Simulation summary

Calculations on a Cl atom (in CH3Cl2Si; bonded to Si, and to Rh of the surface; one of 2 alike) of reacted SiMeCl3 (split into CH3Cl2Si (on Rh) and Cl (on Rh)) on adsorbate-free Rh (111) facet (coverage 1.01 per nm²) with r2SCAN ΔSCF on r2SCAN+rVV10 geometries (remark: not checked against measurements; other products may be lower) yield a core-level Cl 2p3/2 binding-energy shift (relative to Cl bonded to Si in gaseous SiMeCl3, after adding the adsorbate-free surface's work function) of -2.08 eV, an initial-state part of the Cl 2p3/2 shift (relative to Cl bonded to Si in gaseous SiMeCl3, after adding the adsorbate-free surface's work function) of 0.80 eV and a final-state (screening) part of the Cl 2p3/2 shift (relative to Cl bonded to Si in gaseous SiMeCl3, after adding the adsorbate-free surface's work function) of -2.88 eV.